non-crystalline InGaZnO4, O atom (of a hydroxyl; neighbours Zn at 1.95 Å (which has 4 O), Zn at 2.17 Å (4 O), In at 2.27 Å (6 O); H at 0.972 Å; 0.97 Å from the defect) at interstitial H (charge -1; as a hydroxyl; nearest metals Zn at 2.3 Å, In at 2.4 Å, Zn at 2.4 Å, Zn at 2.5 Å and Zn at 2.8 Å) | LAK ΔSCF on r2SCAN geometries (remark: a learned potential made the glass; it may ionize in a larger cell; metals trap two of the electrons, and in HSE06 such forms are almost never as stable as charge +1; includes a lasting rearrangement of the glass; without the cell's charged background, about 0.2 eV higher per unit of positive charge) | core-level O 1s binding-energy shift (relative to its element's mean in the defect-free film): 1.80 eV
amorphous SiO2 with 4.1 Si-CH3 per nm², Si atom (in a molecule with no bond to the surface; bonded to 4 O) of intact adsorbed Si(OEt)4, coverage 0.69 per nm² | PBEsol ΔSCF on r2SCAN+rVV10 geometries (remark: its lab check passed, but had no case like this; one small patch, and a learned potential made the glass) | core-level Si 2p3/2 binding energy (from the vacuum level of the adsorbate-free surface, calibrated to one measured line): 106.69 eV | core-level Si 2p3/2 binding-energy shift (relative to the substrate's own line): -1.14 eV